First-principles data

formula  space group  case  theory  result
PtHfSi  F-43m  +1% uniaxial deformation along [001]  r2SCAN  density 11.94 g/cm³; mean distance to the nearest neighbour 2.628 Å; shortest distance from Si to its first shell of neighbours 2.628 Å; longest distance from Si to its first shell of neighbours 2.628 Å; mean transverse strain -0.354 %
Ga3Ca2  Immm  -  r2SCAN  density 4.189 g/cm³; mean distance to the nearest neighbour 2.840 Å; lattice constant a 4.193 Å; lattice constant b 5.775 Å; lattice constant c 9.474 Å; mean distance from the Ga site to its first shell of neighbours 2.623 Å